DFT (r2SCAN) run on Cu2 Mg1 O4 in I4₁/amd, tetragonal finished: electron effective mass = 1.50 electron masses
r²SCAN+U run on TlNiCo3O8 in C2/m finished: sizes of spin moments (with spin-orbit coupling, Ni) = 1.08 μB